formula & system & theory & remark & reaction energy per molecule (from the uncoated surface and the gas, negative if favourable) [eV] \\
\hline
adsorbate-free AlN(10-10) & ordered monolayer of the carboxylic acid C12H22O2 (R-COOH → RCOO* + H*, R = undec-10-enyl, H* on a surface anion), coverage 3.24 molecules nm⁻², 1 per surface cell & BEEF-vdW on rev-vdW-DF2 geometries & not checked against measurements & -5.01 \\
pristine anatase TiO2(101) & ordered monolayer of C6H6O (R-OH → RO* + H*, R = phenyl, H* on a surface anion), coverage 5.17 molecules nm⁻², 2 per surface cell & BEEF-vdW on rev-vdW-DF2 geometries & not checked against measurements & -0.64 \\